DFT results

crystal	symmetry	case	method	remark	result
Cr3Fe2Ir4	Immm	-	DFT-PBEsol	not the ground state; doubtful: two programs disagree under PBEsol	V/N 12.6 Å³/atom
Ba2 O1 Sn1 Sr1	P4/mmm	-	MACE-MPA-0 (machine-learned potential)	-	isotropic shear modulus μ (Hill approximation) 27.12 GPa; VRH Young's modulus 66.92 GPa; ω_max(Γ) of the simulation cell 155.7 cm⁻¹; Poisson's ratio (Voigt–Reuss–Hill average) 0.234; longitudinal sound speed in the polycrystalline material 3.864 km s⁻¹; vt (polycrystal) 2.277 km s⁻¹
As1 K1 Na2 S4	I-42m	neutral arsenic-site vacancy, 32-atom cell, chemical potentials of the pure elements	DFT-PBEsol	-	ΔEf 4.27 eV
double perovskite Sr2InSbO6	-	neutral indium-site vacancy, 40-atom cell, chemical potentials of the pure elements	hybrid DFT (HSE06)	doubtful: it includes the strain energy of another functional's geometry	ΔEf 9.82 eV